crystal & symmetry & system & method & E(ε) − E(0) [meV atom⁻¹] & σ$_{uniaxial}$ (tensile > 0) [GPa] \\
\hline
BaLa$_{2}$MgS$_{5}$ & I4/mcm, #140 & -1% uniaxial strain along [110] & PET-OMAD-S (machine-learned potential) & 0.470 & -0.618 \\